DFT results

Formula & Symmetry & System & Theory & Surface energy per unit area [J/m²] \\
\hline
monoclinic TiAu$_9$ & C2/m, No. 12 & (010) face, 4.0 Å thin film & EAM (force field) & 1.17 \\